Computed values

Formula  Symmetry  System  Functional  Result
Ca2Bi2O5  P-1, #2  (01-1) surface  r2SCAN+rVV10  surface energy 0.55 J/m²
Zn4TeSe3  R3m, #160  -  DD-RSH-CAM with spin-orbit coupling  theoretical excess of the least direct gap over the band gap by DD-RSH-CAM 0.00 eV